DFT results

PET-OMat-S+D3(BJ) (machine-learned potential) predicts that TiBrClI2 (Cmmm) (superlattice period 1 + 1) has a volume of 30.5 Å³/atom.

DFT (PBEsol) gives ordered Mo0.5W0.5Pt2Co (Amm2) (superlattice period 1 + 1) a volume of 13.8 Å³/atom.